## monoclinic Al₂Si₂O₇ [C2/m, #12]
DFT (PBEsol) results
bulk modulus: 200 GPa

## monoclinic HfZr₃Pt₄Al₂Bi₂ [C2, #5]
PET-MAD-S 1.6 (machine-learned potential) results
bulk modulus: 129 GPa